Calculated properties

crystal; case; functional; remark; Bader effective charge of the struck germanium atom before momentum transfer [e]; mean Bader charge ⟨q_Ge⟩ of its bonding partners before the recoil [e]
dimerized Si0.5Ge0.5(100) (2×1) precovered with one H per dimer atom and loaded with an additional 3.3 HF per nm²; recoil ejection of GeHSiF3 from the surface, kick along the outward normal to the group GeHSiF3 as a whole, which has 2 Ge-Ge bonds to the surface and whose Ge lies 3.13 Å below the highest atom, 1.22 nm² cell at 0 K; DFT (r2SCAN); Bader's method divides the host's own bonds unreliably; 0.21; -0.21